With r2SCAN meta-GGA, we obtain for Mn<sub>2</sub>CoAl (F-43m, no. 216) a bulk modulus B of 105 GPa.